{"compound": "monoclinic ZrO2", "space_group": "P2_1/c, No. 14", "system": "magnesium substituting for zirconium, in the q = -2 charge state", "method": "r2SCAN meta-GGA", "remark": "such values missed their lab check, which had only other elements", "Zr 3d initial-state CLS (binding-energy scale, perfect-crystal reference) of one atom at a distance of 3.8 Å from the defect centre [eV]": -0.52}
{"compound": "ordered Hf0.5Zr0.5O2", "space_group": "Pc, No. 7", "system": "fluorine substituting for oxygen adjacent to carbon substituting for oxygen, polar orthorhombic phase, Hf and Zr in alternate (001) planes, charge +1, on the O site with 2 Zr at 2.04 to 2.16 Å and 1 Hf at 2.13 Å and the O site with 2 Hf at 2.04 to 2.13 Å and 1 Zr at 2.17 Å", "method": "r2SCAN meta-GGA", "remark": "such values missed their lab check, which had only other elements", "Zr 3d initial-state CLS (binding-energy scale, perfect-crystal reference) of one atom at a distance of 1.8 Å from the defect centre [eV]": -0.48, "Zr 3d initial-state CLS (binding-energy scale, perfect-crystal reference) of one atom at a distance of 2.5 Å from the defect centre [eV]": -0.47, "Hf 4f initial-state CLS (binding-energy scale, perfect-crystal reference) of one atom at a distance of 2.7 Å from the defect centre [eV]": 0.33, "Hf 4f initial-state CLS (binding-energy scale, perfect-crystal reference) of one atom at a distance of 2.9 Å from the defect centre [eV]": 0.42, "Hf 4f initial-state CLS (binding-energy scale, perfect-crystal reference) of one atom at a distance of 3.5 Å from the defect centre [eV]": -0.05, "Hf 4f initial-state CLS (binding-energy scale, perfect-crystal reference) of one atom at a distance of 3.7 Å from the defect centre [eV]": 0.02}